According to r²SCAN, a (10-14)-oriented surface of Cr<sub>4</sub>ZnAsS<sub>4</sub> in P3m1, trigonal has a surface energy σ of 0.5 J m-2. According to r2SCAN+rVV10 with HSE06 band edges, the P4<sub>2</sub>/mnm germanium dioxide (100)/P6<sub>3</sub>/mmc molybdenum diselenide (0001) heterojunction has a valence band lineup (film measured from the substrate) of -3.78 eV and a conduction band lineup (film measured from the substrate) of -1.43 eV. According to r2SCAN+rVV10 with HSE06 band edges, the Pnma lead chloride (100)/F-43m aluminum arsenide (100) heterojunction has a valence band lineup (film measured from the substrate) of -1.93 eV and a conduction band lineup (film measured from the substrate) of 0.345 eV. At the r2SCAN+rVV10 with HSE06 band edges level, the Fm-3m magnesium sulfide (100)/I4<sub>1</sub>/a strontium tungstate (001) heterojunction shows a valence band lineup (film measured from the substrate) of 2.69 eV and a conduction band lineup (film measured from the substrate) of 0.571 eV.